Computed values

According to r²SCAN, HfCrPd₆ [#123] has a near-Fermi-level density of states (DOS, window half-width ≈ 0.2 eV) of 0.807 states/eV per atom, a degree of spin polarisation around EF of 42.03 % and a highest spin magnetic moment among all atomic sites of 3.605 Bohr magnetons.
According to HSE06, Mg₅Hf₃ [#139] has a near-Fermi-level density of states (DOS, window half-width ≈ 0.2 eV) of 0.727 states/eV per atom.
According to r²SCAN, PbHgS₂ [#12] has a near-Fermi-level density of states (DOS, window half-width ≈ 0.2 eV) of 0.042 states/eV per atom.
According to r2SCAN+D3(BJ)-ATM, Pd4Ag5 [Immm] (+3% biaxial strain in the (100) plane, other dimensions held) has a near-Fermi-level density of states (DOS, window half-width ≈ 0.2 eV) of 0.411 states/eV per atom.
According to r²SCAN, Pd₄InSn₂Sb [#139] (at the lattice parameters of Au₄InSn₂Sb) (remark: doubtful) has a near-Fermi-level density of states (DOS, window half-width ≈ 0.2 eV) of 0.595 states/eV per atom.
At the r²SCAN level, TiRuNi₃In₃ [#38] shows a near-Fermi-level density of states (DOS, window half-width ≈ 0.2 eV) of 0.675 states/eV per atom.
At the LDA level, HfZrTaO₆ [#107] shows a near-Fermi-level density of states (DOS, window half-width ≈ 0.2 eV) of 0.535 states/eV per atom.
At the r²SCAN level, Sc₂TiNbGe₂ [#115] (biaxial ε∥ = +3%, (001) plane) shows a near-Fermi-level density of states (DOS, window half-width ≈ 0.2 eV) of 0.614 states/eV per atom, an energy difference ΔE with respect to the unstrained lattice of 21.28 meV atom⁻¹ and an average of the two in-plane principal stresses (tension taken as positive) of 6.191 GPa.